Simulation summary

We ran r²SCAN on LiBe2AlSe4 (I-4, No. 82) and found that its magnetic moment per atom is 0.00 μB/atom.
We ran r²SCAN on YScTe2Se2 (C2/c, No. 15) and found that its magnetic moment per atom is 0.00 μB/atom.
When RbTlS2 (R-3m, No. 166) is calculated with r2SCAN+rVV10, the magnetic moment per atom is 0.00 μB/atom.
When B2 ScRu (Pm-3m, No. 221) is calculated with r²SCAN, the magnetic moment per atom is 0.00 μB/atom.
When LiGaAl2O5 (Ima2, No. 46) is calculated with r²SCAN, the magnetic moment per atom is 0.00 μB/atom.
We ran r2SCAN+rVV10 on Ir3OsP3Te3Se2 (R3) and found that its magnetic moment per atom is 0.00 μB/atom.
We ran r2SCAN+rVV10 on In7As5S3 (R3m, No. 160) and found that its magnetic moment per atom is 0.00 μB/atom.
We ran r²SCAN on Mn3FeCrS5 (P3m1, No. 156) and found that its magnetic moment per atom is 0.00 μB/atom.